Computed values

A neutral Pd-on-In antisite (next to 3 Au and 6 Pd) in PdNiAuIn2 (space group P3m1) (30-atom cell, from the pure elements) was studied in r2SCAN+rVV10, where its formation energy E_f equals 1.03 eV.

The neutral Kr interstitial in Ba2Au5As3 (space group P-4m2) (30-atom simulation cell, with respect to the elemental phases) was studied in PET-OMAD-S (machine-learned potential), where its formation energy E_f equals 3.29 eV.

Within hybrid DFT (HSE06), the neutral Mg vacancy in BaMgPt2Zn (space group I-4m2) (25-atom simulation cell, with respect to the elemental phases) (remark: doubtful: it includes the strain energy of another functional's geometry) is found to have a formation energy E_f of 1.84 eV.

The neutral F vacancy in TlCrF6 (space group R-3) (32-atom simulation cell, with respect to the elemental phases) was studied in DFT (PBEsol), where its formation energy E_f equals 3.00 eV.

Within PET-OMAD-S (machine-learned potential), the neutral Pt vacancy in NbPtCu4 (space group F-43m) (24-atom simulation cell, with respect to the elemental phases) is found to have a formation energy E_f of 3.69 eV.

The neutral P vacancy (6-fold site) in ZrRu6P4 (space group P-6m2) (33-atom simulation cell, with respect to the elemental phases) was studied in DFT (PBEsol), where its formation energy E_f equals 4.37 eV.

The neutral Nb vacancy (site 2 of 4) in TaNb4TiC3 (space group Cm) (36-atom simulation cell, with respect to the elemental phases) was studied in DFT (r2SCAN), where its formation energy E_f equals 4.97 eV.

Within DFT (r2SCAN), a neutral Si vacancy in Co5Si3 (space group P63/mcm) (32-atom cell, Co-rich) (remark: doubtful) is found to have a formation energy E_f of 1.05 eV.

A neutral Pt vacancy in CaLa2Pt2 (space group P4/mbm) (30-atom cell, from the pure elements) was studied in MACE-MPA-0 (machine-learned potential), where its formation energy E_f equals 2.57 eV.

Within DFT (PBEsol), a neutral Al-on-Sr antisite in Sr2Pt4AlSi3 (space group P-4m2) (30-atom cell, from the pure elements) is found to have a formation energy E_f of 2.88 eV.

Within DFT (LDA), the neutral In vacancy (site 1 of 5) in In5AlAs3Sb3 (space group Pm) (24-atom simulation cell, with respect to the elemental phases) (remark: doubtful: it includes the strain energy of another functional's geometry) is found to have a formation energy E_f of 2.79 eV.

Within DFT (r2SCAN), neutral Ru on the Ir site in WMoRu4Ir2 (space group Amm2) (32-atom simulation cell, with respect to the elemental phases) is found to have a formation energy E_f of 0.61 eV.

Within DFT (PBEsol), a neutral native In interstitial in Ti5In3 (space group Cmmm) (32-site supercell, μ_In at the In-rich limit) is found to have a formation energy E_f of 3.23 eV.

Within DFT (PBEsol), the neutral Se vacancy (next to 3 Cd and 1 Zn) in Cd3Zn2SSe4 (space group Cm) (30-atom simulation cell, with respect to the elemental phases) is found to have a formation energy E_f of 2.38 eV.

Neutral Ga on the Al site (site 3 of 4) in Ga2Al4AsSb5 (space group P3m1) (36-atom simulation cell, with respect to the elemental phases) was studied in hybrid DFT (HSE06) (remark: doubtful: it includes the strain energy of another functional's geometry), where its formation energy E_f equals 0.27 eV.

Neutral Al on the Ru site in TiRuNiAl (space group F-43m) (32-atom simulation cell, with respect to the elemental phases) was studied in DFT (r2SCAN), where its formation energy E_f equals 1.52 eV.

A neutral Ag vacancy (site 2 of 2) in Pd3Ni3Ag2Sn4 (space group P2/m) (24-atom cell, from the pure elements) was studied in PET-OMat-S (machine-learned potential), where its formation energy E_f equals 0.37 eV.

Neutral Ag on the Zn site in Ag9Zn2Al (space group P4/mmm) (24-atom simulation cell, with respect to the elemental phases) was studied in DFT (PBEsol), where its formation energy E_f equals 0.14 eV.

Within DFT (r2SCAN), a neutral N interstitial in CaGa2SiN4 (space group I-42m) (32-atom cell, from the pure elements) is found to have a formation energy E_f of 3.68 eV.

Within r2SCAN-L, the neutral Sn vacancy in ZrSnTe4 (space group Imma) (24-atom simulation cell, with respect to the elemental phases) (remark: doubtful: it includes the strain energy of another functional's geometry) is found to have a formation energy E_f of 1.82 eV.

Within DFT (PBEsol), a neutral native Si interstitial in Ti10Si7 (space group P-31m) (34-site supercell, μ_Si at the Si-rich limit) is found to have a formation energy E_f of -0.66 eV.

Neutral P on the As site (site 2 of 5) in Ga8P3As5 (space group Cm) (32-atom simulation cell, with respect to the elemental phases) was studied in DFT (r2SCAN), where its formation energy E_f equals -0.13 eV.

Within hybrid DFT (HSE06), a neutral native Al interstitial in InAl4N5 (space group Imm2) (50-atom simulation cell, with respect to the elemental phases) (remark: doubtful: it includes the strain energy of another functional's geometry) is found to have a formation energy E_f of 5.50 eV.

The neutral Sn vacancy in Mg4Ag3Sn (space group R-3m) (32-atom simulation cell, with respect to the elemental phases) was studied in optB88-vdW (remark: doubtful: it includes the strain energy of another functional's geometry), where its formation energy E_f equals 0.41 eV.